Calculated properties

## dissociative electron capture by gaseous HfClBr3 to give HfClBr2 + Br⁻
PBE0-D3(BJ)//ωB97X-D3(BJ) results
remark: not checked against measurements
thermochemical threshold energy at 0 K: 1.25 eV

## monoclinic (P21/c) Hf0.5Zr0.5O2 with Ga on 6.25% of the cation sites and compensating vacancies on 1.56% of the O sites, clamped to the polar phase's (001) plane at +3% biaxial strain, in its own lowest orientation, one quasi-random Hf15Zr15Ga2O63 cell
r2SCAN+rVV10 results
remark: not checked against measurements
theoretical band gap (counting any defect levels): 4.27 eV

## trigonal LiNbO3, Mg atom occupying a Li lattice site
DD-RSH-CAM results
remark: this method missed its lab check on levels
emission width at 300 K (hole capture at charge 0): 0.69 eV

## interstitial hydrogen in amorphous indium gallium zinc oxide (In:Ga:Zn = 2:1:1), 171-atom cell, configuration 3
DFT (r2SCAN) results
remark: a learned potential made the glass; not checked against measurements; the RPA puts such levels lower in energy
transition level below conduction band (+1/-1, between each charge's most stable site, counting only the hydride at -1): -1.26 eV
transition level below conduction band (+1/-1, between each charge's most stable site): -1.10 eV

## NH3* dissociation to NH2* and H* on the Mo(110) surface at a Cp precoverage of 1.7 nm⁻², lateral cell area: 1.75 nm²
rev-vdW-DF2 results
remark: this method missed its lab check on clean surfaces' barriers; the clean surface's cell may differ in width
energy of the transition state less that on the clean surface, both relative to the gas: 0.19 eV

## a-InGaZnO4 (cooling rate 3 K/ps), O atom (bonded to 1 In, 1 Ga and 1 Zn; 3.03 Å from the defect) at an O vacancy holding one H (charge -1; as H on metal; the missing O was bonded to 1 In, 1 Ga and 2 Zn; nearest metals Ga at 1.7 Å, Zn at 1.9 Å, In at 2.4 Å, Zn at 2.5 Å and Ga at 3.5 Å)
DFT (r2SCAN) results
remark: such values missed their lab check; a learned potential made the glass; it may ionize in a larger cell; metals trap two of the electrons, and in HSE06 such forms are almost never as stable as charge +1
quadrupole coupling C_Q of ¹⁷O: 4.94 MHz
field-gradient asymmetry η: 0.72

## Ag on Ti's site in amorphous TiSi, mean over sites
DFT (r2SCAN) results
remark: not checked against measurements; a learned potential made the glass; some hops differ from the host atom's; only 2 sites gave a value; sites were chosen for an easy hop of the host's atom
activation energy of the vacancy hop relative to Ti's own (barrier difference less binding): -0.81 eV

## freestanding (-111)-oriented monoclinic HfO2 (P21/c) thin film with a thickness of 2 cation layers, clean surface
one-shot HSE06 on r2SCAN+rVV10 orbitals and geometries results
remark: this method missed its lab check; the k-mesh can miss a band edge
ionisation energy (from the bulk band edge, mean of both faces): 7.83 eV

## interstitial H in amorphous In-Ga-Zn oxide (In:Ga:Zn = 3:1:1), 168-atom sample no. 7
HSE06 (relaxed in HSE06) + transition-state theory with r2SCAN prefactors results
remark: a learned potential made the glass; the activation energy is too high, to judge by measurements
activation energy of the defect's diffusivity (charge +1, 100 to 400 °C): 1.22 eV
log10 of the diffusivity's Arrhenius prefactor in cm²/s (charge +1, 100 to 400 °C): -1.3

## gaseous SnMe3(OMe), name: methoxotrimethyltin
r2SCAN-D4//ωB97X-D3(BJ) results
remark: not checked against measurements; the ion is at best metastable
adiabatic electron affinity: -0.15 eV
anion vertical detachment energy: 1.31 eV

## polar orthorhombic (Pca21) Hf0.5Zr0.5O2, clamped to the polar phase's (001) plane at +1% biaxial strain, in its own lowest orientation, one quasi-random Hf16Zr16O64 cell
DFT-LDA results
remark: not checked against measurements
shortest edge of the pseudocubic cell: 4.965 Å
middle edge of the pseudocubic cell: 5.047 Å
longest edge of the pseudocubic cell: 5.250 Å

## Langmuir–Hinshelwood step cyclo[CCCHCHCHCH](a) + O(a) → cyclo[CCCCHCHCH](a) + OH(a) over Rh(211)
optB88-vdW//rev-vdW-DF2 results
remark: the same calculation in rev-vdW-DF2 missed its lab check
activation barrier from the separately adsorbed reactants: 1.59 eV